hydrogen-occupied oxygen vacancy (one H) in a-In-Ga-Zn-O, metal atomic ratio In:Ga:Zn = 5:1:6, Fermi level at the conduction band minimum, against ½O2 and ½H2 / HSE06 (relaxed in HSE06) (remark: a learned potential made the glass; not checked against measurements) / σ(E_f) over sites, q = +1: 0.29 eV
an O vacancy holding one H in amorphous In-Ga-Zn oxide (In:Ga:Zn = 1:3:2), Fermi level at the conduction band minimum, against ½O2 and ½H2 / r²SCAN (remark: a learned potential made the glass; not checked against measurements; some of its traps are shallow in r2SCAN, and may ionise in a larger cell) / σ(E_f) over sites, q = -1: 0.47 eV
an O vacancy holding one H in amorphous In-Ga-Zn oxide (In:Ga:Zn = 2:1:2), Fermi level at the conduction band minimum, against ½O2 and ½H2 / HSE06 (relaxed in HSE06) (remark: a learned potential made the glass; not checked against measurements; some of its traps are shallow in r2SCAN, and may ionise in a larger cell) / σ(E_f) over sites, q = -1: 0.49 eV
interstitial chlorine in amorphous indium zinc oxide (In:Zn = 5:1), Fermi level at the conduction band minimum, against ½Cl2 / r²SCAN (remark: a learned potential made the glass; not checked against measurements) / σ(E_f) over sites, q = -1: 0.45 eV
O-site Cl in amorphous In-Zn mixed oxide ([In]:[Zn] = 1:1), Fermi level at the conduction band minimum, against ½Cl2 and ½O2 / HSE (remark: a learned potential made the glass; not checked against measurements; some sites trap no further electrons) / σ(E_f) over sites, q = +1: 0.36 eV
O interstitial in amorphous In-Ga-Zn-O (In:Ga:Zn = 3:1:1), Fermi level at the conduction band minimum, against ½O2 / r²SCAN (remark: a learned potential made the glass; not checked against measurements, and a related check on crystals missed) / σ(E_f) over sites, q = 0: 0.21 eV / σ(E_f) over sites, q = -2: 0.40 eV
an O vacancy holding one H in amorphous In-Ga oxide (In:Ga = 1:5), Fermi level at the conduction band minimum, against ½O2 and ½H2 / HISS (remark: a learned potential made the glass; not checked against measurements) / σ(E_f) over sites, q = +1: 0.42 eV
an O vacancy in amorphous InGaZnO4, Fermi level at the conduction band minimum, against ½O2 / r²SCAN (remark: a learned potential made the glass; not checked against measurements) / σ(E_f) over sites, q = +2: 0.59 eV
F interstitial in amorphous In-Ga-Zn-O (In:Ga:Zn = 1:2:1), Fermi level at the conduction band minimum, against ½F2 / DD-PBE0 (remark: a learned potential made the glass; not checked against measurements) / σ(E_f) over sites, q = -1: 0.20 eV
V_O filled by two H in amorphous In-Zn-O, In:Zn = 1:2, Fermi level at the conduction band minimum, against ½O2 and ½H2 / HISS (remark: a learned potential made the glass; not checked against measurements) / σ(E_f) over sites, q = +2: 0.31 eV / σ(E_f) over sites, q = 0: 0.65 eV
O vacancy holding two H in amorphous Ga₂O₃, Fermi level at the conduction band minimum, against ½O2 and ½H2 / HSE06 (relaxed in HSE06) (remark: a learned potential made the glass; not checked against measurements) / σ(E_f) over sites, q = +2: 0.24 eV / σ(E_f) over sites, q = 0: 0.26 eV
V_O filled by two H in amorphous In-Zn-O, In:Zn = 2:1, Fermi level at the conduction band minimum, against ½O2 and ½H2 / HSE06 (relaxed in HSE06) (remark: a learned potential made the glass; not checked against measurements) / σ(E_f) over sites, q = +2: 0.37 eV / σ(E_f) over sites, q = 0: 0.31 eV
V_O+H complex in a-InZnO with In:Zn = 1:5, Fermi level at the conduction band minimum, against ½O2 and ½H2 / HSE (remark: a learned potential made the glass; not checked against measurements; some of its traps are shallow in r2SCAN, and may ionise in a larger cell) / σ(E_f) over sites, q = -1: 0.57 eV
Cl on O's site in amorphous In-Ga-Zn oxide (In:Ga:Zn = 4:1:1), Fermi level at the conduction band minimum, against ½Cl2 and ½O2 / HSE (remark: a learned potential made the glass; not checked against measurements; some sites trap no further electrons) / σ(E_f) over sites, q = +1: 0.44 eV
O-site Cl in amorphous In-Ga mixed oxide ([In]:[Ga] = 1:2), Fermi level at the conduction band minimum, against ½Cl2 and ½O2 / HSE (remark: a learned potential made the glass; not checked against measurements) / σ(E_f) over sites, q = +1: 0.71 eV
interstitial hydrogen in amorphous gallium zinc oxide (Ga:Zn = 5:1), Fermi level at the conduction band minimum, against ½H2 / HSE06 (relaxed in HSE06) (remark: a learned potential made the glass; not checked against measurements) / σ(E_f) over sites, q = +1: 0.22 eV / formation energy standard deviation across sites (charge -1, -1 state restricted to the hydride): 0.31 eV